Computed values

[PET-OMAD-S (machine-learned potential)] Au₃In₅Sb (space group No. 44): Voigt–Reuss–Hill shear modulus = 11.31 GPa, Young's modulus E in the Hill approximation = 32.22 GPa, Poisson's ratio (Voigt–Reuss–Hill average) = 0.424, speed of sound (longitudinal, polycrystalline) = 2.920 km/s, S-wave velocity of the polycrystalline material = 1.062 km/s, elastic-constant Debye temperature TD = 125.1 K